Calculated properties

According to DFT (PBE), triclinic Na3H5O2(SO4)2 (P-1, no. 2) has a ΔH_f of -1.44 eV/atom. At the r2SCAN meta-GGA level, Sc2Zr2NiC5 (Cm) shows a ΔH_f of -0.62 eV/atom. At the r2SCAN+rVV10 level, tetragonal Cs2MgHgF6 (P4/mmm, no. 123) shows a ΔH_f of -2.90 eV/atom. According to r2SCAN meta-GGA, monoclinic LiCuFe2S4 (Pc, no. 7) has a ΔH_f of -0.74 eV/atom.